We ran rev-vdW-DF2 on the decomposition of surface-bound RhCl(CO)2 to surface-bound Rh(CO)2 and Cl on Si-terminated MnP-type RhSi(011) (b < a < c) bearing a Rh precoverage of 20.2 per nm² (in-plane cell area 1.58 nm²) (remark: the surface itself rearranges) and found that its Rh-Cl separation at the saddle point for the dissociating bond is 3.19 Å, its magnitude of the TS imaginary frequency with the slab atoms held fixed is 9 1/cm, its net QTAIM charge on the adsorbate in the transition state is -1.00 e and its ZPE correction to the forward barrier is -0.01 eV.